Simulation summary

We ran DFT (r2SCAN) on NbV8Mo3 [P3m1] and found that its imaginary part of the interband dielectric function at 3 eV is 21 and its imaginary part of the interband dielectric function at 5 eV is 13.
We ran DFT (r2SCAN) on cubic CuNiTiMg [No. 216] and found that its imaginary part of the interband dielectric function at 3 eV is 16 and its imaginary part of the interband dielectric function at 5 eV is 6.4.
When rhombohedral PdMg2Si [No. 160] is calculated with DFT (r2SCAN), the imaginary part of the interband dielectric function at 3 eV is 9.5 and the imaginary part of the interband dielectric function at 5 eV is 6.6.
When cubic Al3Pu [No. 221] is calculated with DFT (r2SCAN), the imaginary part of the interband dielectric function at 0.5 eV is 54, the imaginary part of the interband dielectric function at 0.75 eV is 44, the imaginary part of the interband dielectric function at 1 eV is 35, the imaginary part of the interband dielectric function at 1.25 eV is 37, the imaginary part of the interband dielectric function at 1.5 eV is 33 and the imaginary part of the interband dielectric function at 2 eV is 22.
When tetragonal Ru2SrSb2 [No. 139] is calculated with DFT (r2SCAN), the imaginary part of the interband dielectric function at 3 eV is 8.5 and the imaginary part of the interband dielectric function at 5 eV is 6.7.
When Ba2Ag3ZnBi4 [P-4m2] is calculated with r²SCAN+rVV10, the imaginary part of the interband dielectric function at 0.5 eV is 35, the imaginary part of the interband dielectric function at 0.75 eV is 19, the imaginary part of the interband dielectric function at 1 eV is 14, the imaginary part of the interband dielectric function at 1.25 eV is 9.7, the imaginary part of the interband dielectric function at 1.5 eV is 10 and the imaginary part of the interband dielectric function at 2 eV is 17.
When cubic Al4NbSc [No. 216] is calculated with DFT (r2SCAN), the imaginary part of the interband dielectric function at 0.5 eV is 31, the imaginary part of the interband dielectric function at 0.75 eV is 34, the imaginary part of the interband dielectric function at 1 eV is 32, the imaginary part of the interband dielectric function at 1.25 eV is 34, the imaginary part of the interband dielectric function at 1.5 eV is 33 and the imaginary part of the interband dielectric function at 2 eV is 32.
We ran DFT (r2SCAN) on BaAuZn2Al [I4mm] and found that its imaginary part of the interband dielectric function at 3 eV is 5.9 and its imaginary part of the interband dielectric function at 5 eV is 5.1.
When rhombohedral ZrYbAs2 [No. 166] is calculated with DFT (r2SCAN), the imaginary part of the interband dielectric function at 0.5 eV is 37, the imaginary part of the interband dielectric function at 0.75 eV is 35, the imaginary part of the interband dielectric function at 1 eV is 20, the imaginary part of the interband dielectric function at 1.25 eV is 11, the imaginary part of the interband dielectric function at 1.5 eV is 12 and the imaginary part of the interband dielectric function at 2 eV is 13.
We ran DFT (r2SCAN) on trigonal Mo2W4Ta3 [No. 164] and found that its imaginary part of the interband dielectric function at 0.5 eV is 60, its imaginary part of the interband dielectric function at 0.75 eV is 40, its imaginary part of the interband dielectric function at 1 eV is 33, its imaginary part of the interband dielectric function at 1.25 eV is 32, its imaginary part of the interband dielectric function at 1.5 eV is 31 and its imaginary part of the interband dielectric function at 2 eV is 24.
We ran DFT (r2SCAN) on PrRhGe3 [I4mm] and found that its imaginary part of the interband dielectric function at 3 eV is 20 and its imaginary part of the interband dielectric function at 5 eV is 9.8.
When tetragonal PtFe2Cr [No. 139] is calculated with DFT (r2SCAN), the imaginary part of the interband dielectric function at 0.5 eV is 8.8, the imaginary part of the interband dielectric function at 0.75 eV is 9.8, the imaginary part of the interband dielectric function at 1 eV is 14, the imaginary part of the interband dielectric function at 1.25 eV is 22, the imaginary part of the interband dielectric function at 1.5 eV is 31 and the imaginary part of the interband dielectric function at 2 eV is 30.